## TiNb2Al9 [Fmmm]
r²SCAN results
density: 4.190 g/cm³
mean distance to the nearest neighbour: 2.699 Å
lattice constant a: 5.417 Å
lattice constant b: 8.584 Å
lattice constant c: 16.24 Å
mean distance from Ti to its 12 nearest neighbours: 2.815 Å

## Ba2AuSb [Amm2]
r²SCAN results
density: 6.631 g/cm³
mean distance to the nearest neighbour: 3.384 Å
lattice constant a: 5.027 Å
lattice constant b: 4.682 Å
lattice constant c: 12.63 Å
shortest distance from Au to another atom: 3.293 Å

## WCu2 [P6/mmm]
r²SCAN results
density: 13.39 g/cm³
mean distance to the nearest neighbour: 2.459 Å
lattice constant a: 4.173 Å
lattice constant c: 2.557 Å
mean distance from the W site to its 14 nearest neighbours: 2.703 Å

## CdRhNiTl [F-43m]
r²SCAN results
density: 12.26 g/cm³
mean distance to the nearest neighbour: 2.761 Å
lattice constant a: 6.377 Å
mean distance from the Tl site to its 8 nearest neighbours: 2.761 Å